DFT results

Q: What does HSE06 ΔSCF on r2SCAN geometries give for an In atom (with a share of the trapped electrons; neighbours O at 2.14, 2.18 and 2.29 Å; nearest metal In at 2.84 Å; 3.81 Å from the defect) at an O vacancy holding one H (charge -1; as H on metal; the missing O was bonded to 1 In, 1 Ga and 2 Zn; nearest metals Zn at 1.6 Å, Zn at 1.9 Å, Ga at 2.2 Å, In at 2.6 Å and Ga at 3.0 Å) in non-crystalline InGaZnO4 formed by cooling at 3 kelvin per picosecond (remark: not checked against measurements; a learned potential made the glass; metals trap two of the electrons, and in HSE06 such forms are almost never as stable as charge +1; without the cell's charged background, about 0.2 eV higher per unit of positive charge)?
A: The ΔBE(In 3d) relative to the In mean in the defect-free film is -0.33 eV.